First-principles data

r2SCAN meta-GGA gives trigonal Ba3PdSn2O9 (space group P-3m1) a lattice vibrational free energy at 50 K of 52 meV per atom, a lattice vibrational free energy at 100 K of 50 meV per atom, a lattice vibrational free energy at 200 K of 37 meV per atom, a lattice vibrational free energy at 298 K of 16 meV per atom, a lattice vibrational free energy at 600 K of -88 meV per atom and a lattice vibrational free energy at 1000 K of -284 meV per atom.
r2SCAN+rVV10 gives tetragonal Mn2GeSe4 (space group I-42m) a lattice vibrational free energy at 50 K of 28 meV per atom, a lattice vibrational free energy at 100 K of 23 meV per atom, a lattice vibrational free energy at 200 K of 0.0 meV per atom, a lattice vibrational free energy at 298 K of -34 meV per atom, a lattice vibrational free energy at 600 K of -180 meV per atom and a lattice vibrational free energy at 1000 K of -433 meV per atom.
r2SCAN+rVV10 predicts that monoclinic AsSe2 (space group C2) has a lattice vibrational free energy at 50 K of 25 meV per atom, a lattice vibrational free energy at 100 K of 19 meV per atom, a lattice vibrational free energy at 200 K of -7 meV per atom, a lattice vibrational free energy at 298 K of -43 meV per atom, a lattice vibrational free energy at 600 K of -198 meV per atom and a lattice vibrational free energy at 1000 K of -463 meV per atom.
r2SCAN+U gives monoclinic BaCr(PO4)2 (space group C2/m) a lattice vibrational free energy at 50 K of 88 meV per atom, a lattice vibrational free energy at 100 K of 86 meV per atom, a lattice vibrational free energy at 200 K of 78 meV per atom, a lattice vibrational free energy at 298 K of 63 meV per atom, a lattice vibrational free energy at 600 K of -14 meV per atom and a lattice vibrational free energy at 1000 K of -168 meV per atom.
r2SCAN meta-GGA gives tetragonal MgP (space group P42/mnm) a lattice vibrational free energy at 50 K of 47 meV per atom, a lattice vibrational free energy at 100 K of 45 meV per atom, a lattice vibrational free energy at 200 K of 33 meV per atom, a lattice vibrational free energy at 298 K of 12 meV per atom, a lattice vibrational free energy at 600 K of -92 meV per atom and a lattice vibrational free energy at 1000 K of -288 meV per atom.
r2SCAN+rVV10 gives orthorhombic CsSmMnSe3 (space group Cmcm) a lattice vibrational free energy at 50 K of 21 meV per atom, a lattice vibrational free energy at 100 K of 15 meV per atom, a lattice vibrational free energy at 200 K of -13 meV per atom, a lattice vibrational free energy at 298 K of -51 meV per atom, a lattice vibrational free energy at 600 K of -214 meV per atom and a lattice vibrational free energy at 1000 K of -489 meV per atom.
r2SCAN+rVV10 gives trigonal NiGa2Se4 (space group P-3m1) a lattice vibrational free energy at 50 K of 30 meV per atom, a lattice vibrational free energy at 100 K of 26 meV per atom, a lattice vibrational free energy at 200 K of 6 meV per atom, a lattice vibrational free energy at 298 K of -25 meV per atom, a lattice vibrational free energy at 600 K of -162 meV per atom and a lattice vibrational free energy at 1000 K of -403 meV per atom.
r2SCAN meta-GGA predicts that tetragonal CsNa3Li12Ge4O16 (space group I4/m) has a lattice vibrational free energy at 50 K of 69 meV per atom, a lattice vibrational free energy at 100 K of 68 meV per atom, a lattice vibrational free energy at 200 K of 59 meV per atom, a lattice vibrational free energy at 298 K of 43 meV per atom, a lattice vibrational free energy at 600 K of -41 meV per atom and a lattice vibrational free energy at 1000 K of -207 meV per atom.